## Au2LaGe2 [I4/mmm, #139], Zn substituting for Au, 1 in every 10 substituted
DFT-r2SCAN results
electronic density of states near the Fermi level (within about 0.4 eV): 0.260 states/eV per atom

## MgLa3Al2 [P4/mmm], Ni substituting for Al, 1 in 8
OFR2 results
electronic density of states near the Fermi level (within about 0.4 eV): 0.799 states/eV per atom

## NbS [P-3m1], C substituting for S, 1 in 18
DFT-HSE06 results
electronic density of states near the Fermi level (within about 0.4 eV): 0.488 states/eV per atom

## Al11ZnTi4 [P4mm, #99], vanadium substituting for Ti (site 1 of 4), doped with 25% vanadium
DFT-r2SCAN results
electronic density of states near the Fermi level (within about 0.4 eV): 0.354 states/eV per atom